formula  symmetry  functional  result
BiMg2O6Sc  R3  DFT-r2SCAN  modulus of rigidity 86 GPa; elastic modulus 216 GPa
orthorhombic palladium diselenide  -  r2SCAN+rVV10  modulus of rigidity 22 GPa; elastic modulus 57 GPa
Mo8TcS15  P3m1  r2SCAN+rVV10  compression modulus 64 GPa
AgGaOS  P21/c  DFT-HSE06  calculated min. direct gap 1.81 eV; calculated electronic band gap E_g with SOC included 1.81 eV; mass per unit volume 5.00 g/cm3; decomposition energy ΔE_d (compound minus competing phases) 93 meV per atom